{"formula": "Co5Ge", "sg": "Cmme", "case": "(001) surface", "xc": "r²SCAN", "surface energy [J/m2]": 1.2}
{"formula": "BiAsO4", "sg": "P21/m", "case": "(101) surface", "xc": "r²SCAN+D4", "surface energy [J/m2]": 0.6}
{"formula": "UTaC2(102)", "sg": "Pnma", "xc": "r²SCAN", "surface energy [J/m2]": 2.5}
{"formula": "γ-CuI", "sg": "F-43m", "case": "(211) surface", "xc": "r²SCAN+rVV10", "surface energy [J/m2]": 0.3}
{"formula": "Hf2Ta4Rh5Ir2Sb7(010)", "sg": "P1", "xc": "r²SCAN", "remark": "may be polar", "surface energy [J/m2]": 1.7}
{"formula": "K5NbO5(010)", "sg": "C2/c", "xc": "r²SCAN", "surface energy [J/m2]": 0.3}
{"formula": "Na6SeS5(11-20)", "sg": "P-62m", "xc": "r²SCAN+rVV10", "surface energy [J/m2]": 0.4}
{"formula": "Ca2AlNbO6(01-12)", "sg": "R3", "xc": "r²SCAN", "surface energy [J/m2]": 1.2}
{"formula": "Cu11As(10-10)", "sg": "P-3m1", "xc": "r²SCAN", "surface energy [J/m2]": 1.4}
{"formula": "W3Os2SiC(110)", "sg": "Fd-3m", "xc": "PBEsol", "surface energy [J/m2]": 3.0}
{"formula": "TlLa16Ir15O48(100)", "sg": "P-1", "xc": "r²SCAN", "remark": "may be polar", "surface energy [J/m2]": 1.2}
{"formula": "Rb4NaVWO4F8(100)", "sg": "Cm", "xc": "r²SCAN+rVV10", "surface energy [J/m2]": 0.3}